{"formula": "HgAlInSe4", "sg": "I-4, no. 82", "xc": "GGA-PBEsol", "density [g/cm³]": 5.755, "mean distance to the nearest neighbour [Å]": 2.474, "lattice constant a [Å]": 5.899, "lattice constant c [Å]": 10.91, "mean distance from In to its 4 nearest neighbours [Å]": 2.603, "mean distance from Al to its 4 nearest neighbours [Å]": 2.411}
{"formula": "DyAu3Ga2", "sg": "P6/mmm, no. 191", "xc": "GGA-PBEsol", "density [g/cm³]": 12.89, "mean distance to the nearest neighbour [Å]": 2.741, "lattice constant a [Å]": 5.673, "lattice constant c [Å]": 4.127, "mean distance from the Au site to its 8 nearest neighbours [Å]": 2.735}
{"formula": "Ta10CoCu", "sg": "C2/m, no. 12", "xc": "r²SCAN", "density [g/cm³]": 15.75, "mean distance to the nearest neighbour [Å]": 2.752, "lattice constant a [Å]": 8.988, "lattice constant b [Å]": 8.991, "lattice constant c [Å]": 5.519, "β of the conventional cell [°]": 114.0}
{"formula": "Y2Co3RuP4", "sg": "C222, no. 21", "xc": "r²SCAN", "density [g/cm³]": 6.780, "mean distance to the nearest neighbour [Å]": 2.377, "lattice constant a [Å]": 5.471, "lattice constant b [Å]": 9.487, "lattice constant c [Å]": 5.469, "mean distance from Co to its 4 nearest neighbours [Å]": 2.244}